Calculated properties

* amorphous InGaZnO_x (In/Ga/Zn molar ratio 2/1/1), O atom (bonded to 2 In and 1 Ga; 2.36 Å from the defect) at interstitial H (charge +1; as a hydroxyl; nearest metals Zn at 2.4 Å, Ga at 2.5 Å, In at 2.7 Å, Zn at 2.8 Å and Ga at 3.1 Å): r²SCAN (remark: not checked against measurements; a learned potential made the glass; without the cell's charged background, about 0.2 eV higher per unit of positive charge; with the core hole its sign may differ) O 1s binding energy shift in the initial-state approximation, relative to the O mean in the pristine film 0.25 eV, ΔE_B(O 1s, initial state) with respect to the same site in the defect-free cell 0.16 eV
* monoclinic ZrO2 (P21/c), Ga on Zr's site, in the growth that favours it most, with chemical potentials relative to the elements of -3.57 eV for Ga and -9.04 eV for Zr: r2SCAN with HSE06 band edges (remark: not checked against measurements) formation energy at the VBM for charge state +1 1.49 eV, formation energy at the VBM for charge state -1 3.54 eV, formation energy ΔE_f with the Fermi level at the center of the bandgap 0.94 eV
* bixbyite indium oxide (Ia-3), Fᵢ, in its lowest form at each charge: HSEsol (remark: the same atoms are lower as another defect; the supercell may bias an open shell's anisotropy; not checked against measurements) algebraically smallest eigenvalue of P_ij, the elastic dipole tensor, in the +1 charge state with E_F at the valence-band edge (positive if the crystal expands) 4.3 eV, middle of the three eigenvalues of the elastic dipole P, charge state q = +1, Fermi level pinned at the VBM, P > 0 for expansion 10.1 eV, largest principal value of the elastic dipole tensor in charge state +1 with the Fermi level at the VBM (positive for lattice expansion) 15.1 eV
* amorphous Al2O3 between TiN(001) electrodes with 5.2 more O per nm², mean line of the regular Ti atoms inside the electrode in a stack: r2SCAN ΔSCF (remark: one small model of the interface; the stack has a lower, rebuilt form) Ti 2p3/2 BE (vs. E_F, calibrated to one measured line) 455.04 eV